Calculated properties

Task: estimate the optB88-vdW result for a two-dimensional structure of AlBiSe [P21/m, #11] (1-layer) (remark: doubtful: it includes the strain energy of another functional's geometry).
Answer: energy of formation -0.41 eV per atom

Q: What does MACE-MPA-0 (machine-learned potential) give for Fe2CoNiPt2 [Amm2]?
A: The volume is 13.1 Å³ per atom.

Q: What does AM05 give for Rb2KNb3O9 [P3m1]?
A: The volume is 13.3 Å³ per atom.

Task: estimate the DFT (r2SCAN) result for Nb_{Ti} in TiNi2ZnAl4 [I4/mmm, #139] (1 in every 4 substituted).
Answer: lattice constant a 3.919 Å, lattice constant c 14.11 Å, mean distance from the doped site to its 12 nearest neighbours 2.798 Å and change in volume per atom 0.114 %